crystal	space group	system	functional	remark	valence band maximum below the vacuum level [eV]
triclinic BaSiTe3(100) surface	P-1	16.9-Å-thick slab	PBEsol	-	4.39
LiSnS2	R-3m	(10-10) surface, 4.3 Å film	WC	doubtful: a label or description may not fit the structure that was computed	5.40
hexagonal BiCaCu(10-10) surface	P6_3mc	11.9-Å-thick slab	HSE06	-	4.06
RbBa2TaO5	Immm	(100) surface, 8.1 Å film	HSE12	-	4.55